According to HSE06@PBE, matlockite-type BaFI has a theoretical band gap of 5.00 eV.

According to revPBE+D3(BJ), AuSb4 in No. 68 has a theoretical band gap of 0.00 eV.

According to LDA, Mn2IrCo in No. 12 (at 7.5 GPa) (remark: not the ground state) has a theoretical band gap of 0.00 eV.

At the r2SCAN0 level, Li3LaBi2 in P-3m1 (+2% biaxial strain in the (0001) plane, other dimensions held) shows a theoretical band gap of 1.11 eV.

At the r²SCAN level, CdSnPAs in No. 160 shows a theoretical band gap of 0.00 eV.

According to HSEsol, Ba2CaB2O6 in C2/m (-3% biaxial strain in the (001) plane) has a theoretical band gap of 5.73 eV.

At the HSEsol level, Al6P5As in No. 8 (on the lattice of Ga6P5As) shows a theoretical band gap of 2.07 eV.

According to GGA-PBE, PtPdGe2 in No. 26 (+3% uniaxial strain along [001], other dimensions held) has a theoretical band gap of 0.00 eV.